* largely disordered CaPd electrode on amorphous HfO₂, with 2 O/nm² at the interface: r2SCAN with HSE06 band edges (remark: a learned potential made the glass; doubtful) hole barrier 4.50 eV
* Ge(100) covered by epitaxial SrZrO₃, with 0 added O atoms: r2SCAN with HSE06 band edges (remark: this method failed its lab check) hole barrier 3.22 eV, photoemission threshold 2.17 eV
* crystalline MoW electrode on amorphous ZrO₂: r2SCAN with HSE06 band edges (remark: a learned potential made the glass; doubtful) hole barrier 3.897 eV
* AuZr electrode on amorphous HfO₂: r2SCAN with HSE06 band edges (remark: a learned potential made the glass; doubtful) hole barrier 4.251 eV